{"compound": "ZnSbCl7", "space_group": "#12", "method": "r2SCAN+rVV10", "volume [Å^3/atom]": 28.1}
{"compound": "intermetallic HfInGa2", "space_group": "#119", "method": "r²SCAN", "ΔHf [eV/atom]": -0.34}
{"compound": "Zr6MnRu3Al2O2", "space_group": "#44", "system": "(101)-oriented surface", "method": "r²SCAN", "surface energy γ [J m⁻²]": 1.90}
{"compound": "aluminum carbide (AlC)", "space_group": "#166", "method": "r2SCAN+rVV10", "crystal density [g/cm^3]": 2.83, "signed distance to the hull of all other phases (positive above) [meV per atom]": 67, "cohesive energy Ec [eV/atom]": 5.86}
{"compound": "KCu2Cl4F", "space_group": "P21/c", "method": "r²SCAN", "calculated Eg (direct) [eV]": 1.34}
{"compound": "AgAlO2", "space_group": "I-42d", "method": "AFQMC on cohesion (against r2SCAN)", "AFQMC correction to E_coh [eV/atom]": -0.01}
{"compound": "SnGeSeS", "space_group": "#11", "system": "(100)-oriented surface", "method": "r2SCAN+rVV10", "ionisation energy [eV]": 4.95}
{"compound": "calcium iron tantalum nitride (Ca2Fe2TaN5)", "space_group": "#5", "method": "r²SCAN", "ΔHf [eV/atom]": -0.85}
{"compound": "silver zinc oxide (AgZn3O4)", "space_group": "#136", "method": "r²SCAN", "volume [Å^3/atom]": 12.5}
{"compound": "Ni3Te4", "space_group": "C2/m", "method": "r2SCAN+rVV10", "volume [Å^3/atom]": 20.0}
{"compound": "gallium selenide (Ga2Se)", "space_group": "#147", "method": "r2SCAN+rVV10", "ΔHf [eV/atom]": -0.39}
{"compound": "palladium tin sulfide (Pd2SnS12)", "space_group": "#2", "method": "derived from the RPA on formation and cohesion (on r2SCAN's orbitals)", "RPA-calculated energy of formation per atom of sulfur [eV]": -0.20}
{"compound": "Li3Nb6O11", "space_group": "P-3m1", "method": "r²SCAN", "bulk modulus B0 [GPa]": 124}
{"compound": "cobalt gallium germanide (CoGaGe2)", "space_group": "#129", "method": "r²SCAN", "magnetic moment per atom [μ_B/atom]": 0.00}
{"compound": "titanium chromium indium germanide (Ti4Cr2InGe)", "space_group": "#115", "system": "(100)-oriented surface", "method": "r²SCAN", "surface energy γ [J m⁻²]": 1.71}
{"compound": "scandium nickel aluminum silicide (ScNi2Al2Si)", "space_group": "#156", "method": "r²SCAN", "magnetic moment per atom [μ_B/atom]": 0.00}
{"compound": "ThCr2Si2-type BaCo2As2", "space_group": "I4/mmm", "method": "r²SCAN", "crystal density [g/cm^3]": 6.81, "signed distance to the hull of all other phases (positive above) [meV per atom]": -16, "cohesive energy Ec [eV/atom]": 4.08, "DOS at the Fermi level [per eV per atom]": 0.59}
{"compound": "strontium technetium oxide (Sr2Tc3O8)", "space_group": "#65", "system": "(100)-oriented surface", "method": "r²SCAN", "remark": "may be polar", "surface energy γ [J m⁻²]": 1.31}
{"compound": "CaBi(PO4)Cl2", "space_group": "#5", "method": "r2SCAN+rVV10", "ΔHf [eV/atom]": -2.34}
{"compound": "copper chromium titanium oxide (Cu5Cr2TiO8)", "space_group": "#12", "method": "r2SCAN+U", "crystal density [g/cm^3]": 5.52, "signed distance to the hull of all other phases (positive above) [meV per atom]": 57}
{"compound": "manganese titanium telluride (MnTiTe2)", "space_group": "#53", "method": "r2SCAN+rVV10", "volume [Å^3/atom]": 25.5}
{"compound": "K2TeSe3", "space_group": "#14", "method": "r2SCAN+rVV10", "volume [Å^3/atom]": 32.7}
{"compound": "HgNi3O4", "space_group": "P-3m1", "method": "r2SCAN+U", "crystal density [g/cm^3]": 8.43, "signed distance to the hull of all other phases (positive above) [meV per atom]": 24}
{"compound": "H2Si2O3", "space_group": "#150", "method": "G0W0 with the Bethe-Salpeter equation (from r2SCAN)", "remark": "estimated for the indirect exciton, with the direct one at 8.85 eV", "calculated optical band gap (G0W0-BSE) [eV]": 8.51}
{"compound": "vanadium copper silicide (VCuSi2)", "space_group": "#5", "method": "r²SCAN", "crystal density [g/cm^3]": 5.77, "signed distance to the hull of all other phases (positive above) [meV per atom]": 38, "cohesive energy Ec [eV/atom]": 4.79, "DOS at the Fermi level [per eV per atom]": 0.47}
{"compound": "BiOS", "space_group": "#1", "method": "r2SCAN+rVV10", "ΔHf [eV/atom]": -0.97}
{"compound": "Cr2Mo4O9", "space_group": "P-3", "method": "r2SCAN+U", "crystal density [g/cm^3]": 6.25, "signed distance to the hull of all other phases (positive above) [meV per atom]": 6}
{"compound": "PtGa2SiS6", "space_group": "#2", "method": "r2SCAN+rVV10", "ΔHf [eV/atom]": -0.70}
{"compound": "As2Te6", "space_group": "I213", "system": "no spin", "method": "r2SCAN+rVV10", "volume [Å^3/atom]": 38.4}
{"compound": "copper mercury oxide (Cu2HgO3)", "space_group": "#15", "method": "r²SCAN", "ΔHf [eV/atom]": -0.60}
{"compound": "ZnGaSi2P4", "space_group": "C2", "method": "r2SCAN+rVV10", "crystal density [g/cm^3]": 3.40, "signed distance to the hull of all other phases (positive above) [meV per atom]": 33, "cohesive energy Ec [eV/atom]": 3.90}
{"compound": "lead selenide (Pb6Se5)", "space_group": "#12", "method": "r2SCAN+rVV10", "ΔHf [eV/atom]": -0.50}